Simulation summary

According to r2SCAN+rVV10, InTe (P6$_3$/mmc, No. 194) has a spectral bandwidth of optical hyperbolicity of 0.00 eV, a C* value in CIELAB colour space of 8, a L* colour parameter of 72, an a* of -6, a colour coordinate b* of -5 and a plasma energy (minimum over polarisation directions) of 4.13 eV.

According to DFT (r2SCAN), MgAg5Zn4 (C2/m) has a spectral bandwidth of optical hyperbolicity of 0.00 eV, a C* value in CIELAB colour space of 1, a L* colour parameter of 89, an a* of 0.00, a colour coordinate b* of 1 and a plasma energy (minimum over polarisation directions) of 4.83 eV.

At the DFT (r2SCAN) level, BaAu$_2$Sb$_2$ (I4/mmm, No. 139) shows a spectral bandwidth of optical hyperbolicity of 0.63 eV, a C* value in CIELAB colour space of 15, a L* colour parameter of 74, an a* of 11, a colour coordinate b* of 10 and a plasma energy (minimum over polarisation directions) of 3.76 eV.

At the DFT (r2SCAN) level, Sc$_2$Pt$_3$In (P$\bar{3}$m1, No. 164) shows a spectral bandwidth of optical hyperbolicity of 0.00 eV, a C* value in CIELAB colour space of 21, a L* colour parameter of 74, an a* of 6, a colour coordinate b* of 20 and a plasma energy (minimum over polarisation directions) of 5.56 eV.

At the DFT (r2SCAN) level, CaGaSi (P6$_3$/mmc, No. 194) shows a spectral bandwidth of optical hyperbolicity of 0.14 eV, a C* value in CIELAB colour space of 16, a L* colour parameter of 66, an a* of -5, a colour coordinate b* of -15 and a plasma energy (minimum over polarisation directions) of 3.40 eV.

At the DFT (r2SCAN) level, Mg₂Ir₅CuB₂ (P4/mbm) shows a spectral bandwidth of optical hyperbolicity of 0.00 eV, a C* value in CIELAB colour space of 4, a L* colour parameter of 74, an a* of 3, a colour coordinate b* of 1 and a plasma energy (minimum over polarisation directions) of 2.87 eV.

At the r2SCAN+rVV10 level, ZrTe$_5$ (Cmcm, No. 63) shows a spectral bandwidth of optical hyperbolicity of 0.00 eV, a C* value in CIELAB colour space of 9, a L* colour parameter of 70, an a* of 6, a colour coordinate b* of 7 and a solar-weighted absorptance of a planar surface of 53 %.

According to r2SCAN+rVV10, SnTaSe2 (P-6m2) has a spectral bandwidth of optical hyperbolicity of 0.22 eV, a C* value in CIELAB colour space of 10, a L* colour parameter of 71, an a* of 6, a colour coordinate b* of 7 and a plasma energy (minimum over polarisation directions) of 2.26 eV.

At the DFT (r2SCAN) level, YZnSi (P6$_3$/mmc, No. 194) shows a spectral bandwidth of optical hyperbolicity of 0.00 eV, a C* value in CIELAB colour space of 8, a L* colour parameter of 75, an a* of -4, a colour coordinate b* of 7 and a plasma energy (minimum over polarisation directions) of 3.88 eV.

According to DFT (r2SCAN), Pd$_4$GaAl$_5$ (P$\bar{3}$m1, No. 164) has a spectral bandwidth of optical hyperbolicity of 0.00 eV, a C* value in CIELAB colour space of 11, a L* colour parameter of 78, an a* of 1, a colour coordinate b* of 10 and a plasma energy (minimum over polarisation directions) of 4.42 eV.

According to DFT (r2SCAN), Sc$_2$TiPt$_3$ (Immm, No. 71) has a spectral bandwidth of optical hyperbolicity of 0.00 eV, a C* value in CIELAB colour space of 8, a L* colour parameter of 78, an a* of -5, a colour coordinate b* of 6 and a plasma energy (minimum over polarisation directions) of 1.97 eV.

At the DFT (r2SCAN) level, Ti$_2$AlN MAX phase shows a spectral bandwidth of optical hyperbolicity of 0.00 eV, a C* value in CIELAB colour space of 6, a L* colour parameter of 74, an a* of -3, a colour coordinate b* of -5 and a plasma energy (minimum over polarisation directions) of 3.43 eV.

At the DFT (r2SCAN) level, Sc2GeSi2 (Pmmn) shows a spectral bandwidth of optical hyperbolicity of 0.00 eV, a C* value in CIELAB colour space of 1, a L* colour parameter of 77, an a* of 0.00, a colour coordinate b* of -1 and a plasma energy (minimum over polarisation directions) of 2.69 eV.

According to DFT (r2SCAN), ThSiS (I4/mmm, No. 139) has a spectral bandwidth of optical hyperbolicity of 0.81 eV, a C* value in CIELAB colour space of 0.00, a L* colour parameter of 68, an a* of 0.00, a colour coordinate b* of 0.00 and a plasma energy (minimum over polarisation directions) of 1.01 eV.

According to r2SCAN+rVV10, Mg$_2$Pt$_3$ZnSn$_3$ (I$\bar{4}$m2, No. 119) has a spectral bandwidth of optical hyperbolicity of 0.00 eV, a C* value in CIELAB colour space of 42, a L* colour parameter of 90, an a* of -6, a colour coordinate b* of 41 and a plasma energy (minimum over polarisation directions) of 6.44 eV.

According to DFT (r2SCAN), MoNiSi (Pnma, No. 62) has a spectral bandwidth of optical hyperbolicity of 0.00 eV, a C* value in CIELAB colour space of 4, a L* colour parameter of 78, an a* of -1, a colour coordinate b* of 4 and a plasma energy (minimum over polarisation directions) of 1.66 eV.